formula & space group & measured & functional & result \\
\hline
CsVN2 & Cmce & - & r2SCAN & D_calc 4.28 g/cm³; decomposition energy (negative if stable) 21 meV/atom; cohesive energy of the solid 4.67 eV per atom \\
HfMnNi4Ga2 & R-3m & - & r2SCAN & D_calc 9.80 g/cm³; decomposition energy (negative if stable) 62 meV/atom; cohesive energy of the solid 4.67 eV per atom; density of states at the Fermi energy 0.50 per eV per atom \\
LiZnSn & F-43m & - & r²SCAN+rVV10 & D_calc 5.31 g/cm³; decomposition energy (negative if stable) 57 meV/atom; cohesive energy of the solid 2.46 eV per atom; density of states at the Fermi energy 0.34 per eV per atom \\
Ca2Y6SbSe7 & Fm-3m & - & r2SCAN & D_calc 5.33 g/cm³; decomposition energy (negative if stable) 14 meV/atom; cohesive energy of the solid 5.07 eV per atom; density of states at the Fermi energy 0.32 per eV per atom \\
RbKBi2O6 & Fm-3m & - & r2SCAN & D_calc 7.05 g/cm³; decomposition energy (negative if stable) 82 meV/atom; cohesive energy of the solid 3.52 eV per atom; density of states at the Fermi energy 0.41 per eV per atom \\
Au3Cr11O18 & P-1 & - & r²SCAN+U & D_calc 7.10 g/cm³; decomposition energy (negative if stable) 106 meV/atom \\
ZnAu2O4 & C2/m & - & r2SCAN & D_calc 10.03 g/cm³; decomposition energy (negative if stable) -38 meV/atom; cohesive energy of the solid 3.42 eV per atom \\
Mg7Ga3Sb3S7 & Pmm2 & - & r2SCAN & D_calc 3.27 g/cm³; cohesive energy of the solid 3.60 eV per atom \\
NbWS4 & P-6m2 & - & vdW-DF3-opt2 & D_calc 6.06 g/cm³; decomposition energy (negative if stable) 21 meV/atom; density of states at the Fermi energy 0.44 per eV per atom \\
Hf4Ru7As6 & P21/m & - & r2SCAN & D_calc 11.07 g/cm³; decomposition energy (negative if stable) 90 meV/atom; cohesive energy of the solid 5.72 eV per atom; density of states at the Fermi energy 0.20 per eV per atom \\
W2CuAl4Si & P-4m2 & - & r2SCAN & D_calc 8.35 g/cm³; cohesive energy of the solid 4.96 eV per atom; density of states at the Fermi energy 0.364 per eV per atom \\
LiGaAs & P-3m1 & - & r2SCAN & D_calc 4.32 g/cm³; cohesive energy of the solid 2.98 eV per atom \\
GaSb & - & density 5.62 g/cm³ (298 K), cohesive energy 134 kcal/mol (ZnS type, atomization enthalpy at 298 K, thermochemical cycle) & r²SCAN+rVV10 & D_calc 5.59 g/cm³; decomposition energy (negative if stable) -206 meV/atom; cohesive energy of the solid 3.12 eV per atom \\
TmGeO & P63mc & - & r2SCAN & D_calc 8.43 g/cm³; decomposition energy (negative if stable) 32 meV/atom \\
LiAl3Si6 & Pmma & - & r2SCAN & D_calc 2.30 g/cm³; decomposition energy (negative if stable) 98 meV/atom; cohesive energy of the solid 4.01 eV per atom; density of states at the Fermi energy 0.19 per eV per atom \\
Ti5Ge2Si & I4/mcm & - & r2SCAN & D_calc 5.51 g/cm³; decomposition energy (negative if stable) 5 meV/atom; cohesive energy of the solid 5.24 eV per atom; density of states at the Fermi energy 0.59 per eV per atom \\